{"compound": "F", "space_group": "P2_1/c", "method": "evGW0@r²SCAN", "calculated band gap Eg [eV]": 11.27}
{"compound": "W2SSe2Te", "space_group": "P3m1", "system": "+0.8% biaxial strain in the (0001) plane", "method": "GW (G0W0 from r²SCAN)", "calculated band gap Eg [eV]": 1.00}
{"compound": "MgGa2SnN4", "space_group": "Pmm2", "method": "hybrid DFT (HSE06)", "calculated band gap Eg [eV]": 1.73}
{"compound": "VMo2Se6", "space_group": "P-31m", "method": "BEEF-vdW", "calculated band gap Eg [eV]": 0.00}
{"compound": "MgCu2SiSe4", "space_group": "I-42m", "method": "DFT-LDA", "calculated band gap Eg [eV]": 0.81}
{"compound": "MoAl2SbO8", "space_group": "Cmmm", "method": "TASK", "remark": "not the ground state", "calculated band gap Eg [eV]": 1.07}
{"compound": "C6H6In2I2Se4", "space_group": "P-1", "system": "external pressure of 1 GPa", "method": "r²SCAN+D4", "calculated band gap Eg [eV]": 2.60}
{"compound": "C6H2B2F2Se4", "space_group": "P-1", "method": "HSE06+D3(BJ)", "calculated band gap Eg [eV]": 3.88}
{"compound": "Cs2ThI6", "space_group": "Fm-3m", "method": "hybrid DFT (HSE06)", "calculated band gap Eg [eV]": 4.03}
{"compound": "Cd4MgHgBe2Te8", "space_group": "Imm2", "system": "applied [001]–[010] shear of +3.6%", "method": "hybrid DFT (HSE06)", "calculated band gap Eg [eV]": 1.67}
{"compound": "GaSc3N3As", "space_group": "P3m1", "method": "SCAN+rVV10", "calculated band gap Eg [eV]": 0.00}
{"compound": "MgZnHfO4", "space_group": "Cm", "method": "r²SCAN0", "calculated band gap Eg [eV]": 5.94}